DFT results

Task: estimate the transition-state theory on ωB97M-V//r2SCAN+rVV10 result for the reaction O-H* + Mo(C6H6)2 → O-Mo(C6H6)(C6H6·H)* at a full inhibitor layer of (dimethylamino)trimethylsilane (bound by SiMe3(NMe2) + H* → SiC3H9* + C2H7N; 2.8 per nm²), less one molecule per cell, on a-SiO2 with a surface OH coverage of 4.1 per nm² (1.45 nm² cell, gas at 10 Pa) (remark: not checked against measurements; one patch of a glass that a learned potential made; the slab has a lower form; with estimated vibrations).
Answer: Arrhenius activation energy of the reaction from the adsorbed state at 250 °C 2.48 eV, log10 of the forward rate constant from the adsorbed state (s⁻¹) at 250 °C -11.9 and log10(k_rev/s⁻¹) at 250 °C -2.9

Task: estimate the transition-state theory on r2SCAN+rVV10 result for the reaction N-H* + Hf(NMe2)4 → N-Hf(NMe2)3* + HNMe2 (Hf(NMe2)4 = tetrakis(dimethylamido)hafnium) at a full inhibitor layer of 2,2,6,6-tetramethyl-3,5-heptanedione (enol) (bound by Hthd + NH2* → C11H19O2* + NH3; 1.7 per nm²) on amorphous Si3N4 with 4.3 NH2 and 4.3 NH per nm² (1.16 nm² cell, gas at 10 Pa) (remark: not checked against measurements; from a constrained structure, not a true saddle; its edge-sharing tetrahedra may be unusually reactive; one patch of a glass that a learned potential made; the slab has a lower form; with estimated vibrations).
Answer: Arrhenius activation energy of the reaction from the adsorbed state at 250 °C 6.08 eV, log10 of the pre-exponential factor for the reaction from the adsorbed state in s⁻¹ at 250 °C 8.6, log10 of the forward rate constant from the adsorbed state (s⁻¹) at 250 °C -50.0 and log10 of the reactive sticking probability at 250 °C -63.5

Task: estimate the transition-state theory on rev-vdW-DF2//r2SCAN+rVV10 result for the reaction RuO4 → RuO3* + O* at a full inhibitor layer of 2,2,6,6-tetramethyl-3,5-heptanedione (enol) (bound by Hthd → C11H19O2* + ½ H2; 1.9 per nm²) on Ru(0001) (clean surface) (1.57 nm² cell, gas at 10 Pa) (remark: not checked against measurements; from a constrained structure, not a true saddle; the adsorbed precursor is ionized, so this holds only at about one per cell; the inhibitors move aside, over an unknown barrier; the top may be a constrained point on the way into the layer; with estimated vibrations).
Answer: Arrhenius activation energy of the reaction from the adsorbed state at 250 °C 0.33 eV and log10 of the forward rate constant from the adsorbed state (s⁻¹) at 250 °C 8.9

Q: What does transition-state theory on HSE06-D3(BJ)//r2SCAN+rVV10 give for the reaction O-H* + MoCl5 → O-MoCl4* + HCl at a full inhibitor layer of HCOOH (bound by HCOOH + OH* → CHO2* + H2O; 4.5 per nm²) on amorphous Al2O3 with 7.2 OH per nm² (1.11 nm² cell, gas at 10 Pa) (remark: not checked against measurements; an unconfirmed saddle; one patch of a glass that a learned potential made; other bonds change too; the slab has a lower form; with estimated vibrations)?
A: The Arrhenius activation energy of the reaction from the adsorbed state at 400 °C is 2.13 eV, the log10 of the forward rate constant from the adsorbed state (s⁻¹) at 400 °C is -2.7, the log10(k_rev/s⁻¹) at 400 °C is 6.6 and the log10 of the reactive sticking probability at 400 °C is -10.5.

Task: estimate the transition-state theory on r2SCAN+rVV10 result for the reaction Mo(CO)6 → Mo(CO)5* + CO* at a full inhibitor layer of acetylacetone (enol) (bound by Hacac → C5H7O2* + ½ H2; 2.7 per nm²), less one molecule per cell, on W(110) (clean surface) (1.48 nm² cell, gas at 10 Pa) (remark: not checked against measurements; with estimated vibrations).
Answer: Arrhenius activation energy of the reaction from the adsorbed state at 250 °C 0.55 eV, log10 of the pre-exponential factor for the reaction from the adsorbed state in s⁻¹ at 250 °C 13.1, log10 of the forward rate constant from the adsorbed state (s⁻¹) at 250 °C 7.8, log10(k_rev/s⁻¹) at 250 °C 12.5 and log10 of forward reaction events per site per second at 250 °C, disregarding the reverse reaction 4.2

Q: What does transition-state theory on optB88-vdW//r2SCAN+rVV10 give for the reaction O-H* + SiPh(OMe)3 → O-SiPh(OMe)2* + MeOH (SiPh(OMe)3 = trimethoxy(phenyl)silane) on amorphous HfO2 with 6.7 OH per nm² (1.19 nm² cell, gas at 10 Pa) (remark: r2SCAN+rVV10 missed its lab check on sticking probabilities; includes a surface proton's move; one patch of a glass that a learned potential made; the saddle covers only part of the step)?
A: The Arrhenius activation energy of the reaction from the adsorbed state at 250 °C is 0.62 eV and the log10 of the forward rate constant from the adsorbed state (s⁻¹) at 250 °C is 7.1.